First-principles data

| Formula | System | Theory | Remark | out-of-plane IR intensity per cell [km/mol] |
|---|---|---|---|---|
| OH-terminated α-cristobalite SiO₂(101) with 4.9 single Si-OH groups per nm² | band of the bend of OH bonded to B (mixed with the B-O stretch of OH bonded to B; one mode per cell) at the reacting site after the step B-O-H* + Hf(NMe2)4 → B-O-Hf(NMe2)3* + HNMe2 (earlier: BCl3 binds at O-H and loses Cl as HCl, then H2O replaces the grafted group's Cl with OH, releasing HCl (twice)), 1.6 nm² cell | rev-vdW-DF2 | not checked against measurements; the product may have lower forms | 2.7 |